Calculated properties

## CoGaLiTa (F4̄3m), (110) face, 10.3 Å film
r²SCAN+rVV10 results
WF: 3.52 eV

## BaCu₂Ga₅ (Immm), (010) face, 17.7 Å film
HSE12s results
WF: 4.02 eV